First-principles data

TiZrNiSi3 (Amm2) was studied in MACE-MPA-0 (machine-learned potential), where its bulk modulus equals 138 GPa.
bromoform (CHBr3) (P63) (external pressure of 2 GPa) was studied in rVV10 (remark: doubtful), where its hole mass (harmonic mean over directions) equals 0.975 m_e.